HSE06 gives Ga migration by the vacancy mechanism in In2O3 in Ia-3 (bixbyite, on In's site, paired with a vacancy of In, charge -3) an energy barrier for three-dimensional migration of 1.85 eV and a peak energy of the highest guest-atom jump of 1.49 eV. r2SCAN gives Be_i diffusion in O2Si in P3221 (α-quartz, +2 charge state) a barrier to migration in the [0 0 1] direction of 0.49 eV and a three-dimensional diffusion barrier (upper limit) of 1.59 eV.